First-principles data

SrAg4Ge3 (P4/mmm) | DFT-HSE06 | cell volume per atom: 20.9 Å³/atom
AlRu$_{2}$Lu$_{3}$ (P4/mmm) | PET-OMAD-S (machine-learned potential) (remark: without LO-TO splitting) | ω$_{max}$(Γ): 232 cm-1
In$_{2}$Sr$_{3}$O$_{4}$Te$_{2}$ (R$\bar{3}$m), at 6 GPa | rVV10 | volume change: -8.566 %
Cd$_{5}$ZnSe$_{3}$Te$_{3}$ (Pm) | DFT (LDA) (remark: doubtful: it includes the strain energy of another functional's geometry) | formation energy from the elements: -0.40 eV atom⁻¹
ordered K$_{0.2}$Na$_{0.8}$I (Immm) | DFT-HSE06 | formation energy from the elements: -1.51 eV atom⁻¹
FeF4 (I-42m) | r²SCAN+D3(BJ) | total magnetic moment per atom: 0.80 Bohr magnetons per atom
W$_{5}$Ti$_{3}$ (Im$\bar{3}$m) | MACE-MPA-0 (machine-learned potential) (remark: without LO-TO splitting) | ω$_{max}$(Γ): 254 cm-1
SnSe (P6$_{3}$/mmc) | DFT-HSE06 | average DOS within approximately ±0.2 eV of the Fermi level: 0.151 states/eV per atom | mean Fermi speed: 7.069 10⁵ m/s
inverse spinel Mg2TiO4 (Imma), +3% biaxial strain in the (010) plane, other dimensions held | DFT-PBEsol | energy difference ΔE with respect to the unstrained lattice: 19.32 meV atom⁻¹ | average in-plane stress (tensile positive): 9.384 GPa
ordered W$_{0.75}$Mo$_{0.25}$O$_{3}$ (Cm) | DFT-HSE06 | calculated bandgap energy: 2.24 eV
IrPt6Ag3 (P3m1) | DFT-HSE06 (remark: doubtful) | average DOS within approximately ±0.2 eV of the Fermi level: 0.656 states/eV per atom
Fe$_{2}$SrBa$_{3}$O$_{9}$ (P$\bar{3}$m1) | DFT-r2SCAN | total magnetic moment per atom: 0.00 Bohr magnetons per atom